Calculated properties

PdGa$_{5}$ (space group I4/mcm), $\mathrm{Ni_{Pd}}$, 1 in 4
functional: PW91
remark: doubtful
average DOS within approximately ±0.4 eV of the Fermi level: 0.250 states/eV per atom

Ta2O5 (space group Pbam)
functional: GGA-PBEsol
calculated E$_{gap}$: 2.94 eV
lab value: Ta2O5 (phase not stated): band gap 4.2 eV (300 K)